Compound & Symmetry & System & Method & Remark & Result \\
\hline
Sr2RuAlO6 & Fm-3m & - & SCAN+rVV10 & not the ground state & highest spin magnetic moment among all atomic sites 1.923 μB \\
YbPtGe & Pnma & (001) surface, 14.9 Å film & hybrid DFT (HSE06) & - & electron work function 2.9 eV \\
trigonal LiBaInCl$_{6}$ & No. 149 & chlorine-site selenium (Se$_\text{Cl}$), dopant: Se, 5.56% & MVS & - & total spin magnetic moment of the cell 1.022 μB; highest spin magnetic moment among all atomic sites 0.555 μB \\
hexagonal Sc$_{4}$GeN$_{3}$ & No. 194 & - & PET-OMat-S (machine-learned potential) & - & bulk modulus K 144 GPa \\
cubic MgScAu$_{2}$ & No. 225 & - & r²SCAN+SOC & - & near-Fermi-level density of states (DOS, window half-width ≈ 0.4 eV) 0.480 states/eV per atom \\
tetragonal In$_{2}$AlN$_{3}$ (100) surface & No. 119 & slab thickness = 10.1 Å & DFT (r2SCAN) & - & ionization potential 5.4 eV \\
monoclinic TaNbMoAl$_{9}$ & No. 8 & neutral vacant aluminum site (Va$_\text{Al}$) (next to 8 Al, 3 Mo and 1 Ta), relative to the pure elements, supercell of 36 atoms & r²SCAN+rVV10 & doubtful: it includes the strain energy of another functional's geometry & defect formation enthalpy ΔH$_{f}$ 1.6 eV \\
hexagonal WRh$_{5}$ (10$\bar{1}$0) surface & No. 189 & slab thickness = 12.2 Å & r²SCAN+D3(BJ)-ATM+SOC & - & calculated bandgap energy 0.0 eV \\
Sr6Ru3O14 & P3 & Os substituting for Ru (site 2 of 3), 1 in 6 & DFT (PBEsol) & not the ground state; doubtful: two programs disagree under PBEsol & near-Fermi-level density of states (DOS, window half-width ≈ 0.4 eV) 0.336 states/eV per atom; spin polarization near the Fermi level -24.03 %; total spin magnetic moment of the cell 12 μB; highest spin magnetic moment among all atomic sites 1.583 μB \\
VMoAs4 & Cm & P substituting for As (next to 3 As, 2 Mo and 1 V), 1 in 24 & DFT (r2SCAN) & - & near-Fermi-level density of states (DOS, window half-width ≈ 0.4 eV) 0.423 states/eV per atom \\
orthorhombic BaNiGe & No. 62 & germanium-site antimony (Sb$_\text{Ge}$), 1 out of 8 & r²SCAN+SOC & doubtful: it includes the strain energy of another functional's geometry & energy of substitution -0.6 eV \\
YRhZn & - & (10$\bar{1}$0) surface slab, approximately 12 Å thick, indexed in the unit cell of the ordered structure & hybrid DFT (HSE06) & - & calculated bandgap energy 0.0 eV \\
YAgTe2O8 & I-4 & Nb substituting for Te (site 1 of 2), 1 in 8 & DFT (r2SCAN) & - & energy of substitution -5.9 eV \\
monoclinic SnGeTe$_{2}$ (010) surface & No. 8 & slab thickness = 8.6 Å & DFT (r2SCAN) & - & ionization potential 4.8 eV \\
monoclinic CaIrNi & No. 12 & neutral nickel on the iridium site (Ni$_\text{Ir}$), 36-atom host supercell & hybrid DFT (HSE06) & - & near-Fermi-level density of states (DOS, window half-width ≈ 0.4 eV) 0.472 states/eV per atom \\
Y5Ru4Ni & P4/mmm & (110) surface, 4.8 Å film & r²SCAN+rVV10 & - & electron work function 3.1 eV \\